- clean α-Al₂O₃(0001) surface, C atom (bonded to H, O and 2 C) of intact adsorbed AlMe2(OiPr), 0.73 nm⁻² coverage: HSE06 ΔSCF on r²SCAN+rVV10 geometries (remark: not checked against measurements; at best metastable, as a reacted form is lower) C 1s core-level shift (CLS) referenced to the C atom with H, O and 2 C neighbors in gas-phase Al(CH3)2(OiPr) 0.15 eV